DFT results

Q: What does HSE06 on r2SCAN geometries give for a Zn atom (bonded to 4 O; 3.60 Å from the defect) at an O vacancy holding one H (charge -1; as H on metal; the missing O was bonded to 2 Ga and 1 Zn; nearest metals Ga at 1.6 Å, Zn at 1.7 Å, Ga at 2.1 Å, Ga at 3.1 Å and Zn at 3.5 Å) in a-InGaZnO4 (cooling rate 3 K/ps) (remark: such values missed their lab check; a learned potential made the glass; it may ionize in a larger cell; metals trap two of the electrons, and in HSE06 such forms are almost never as stable as charge +1)?
A: The quadrupole coupling C_Q of ⁶⁷Zn is -19.5 MHz.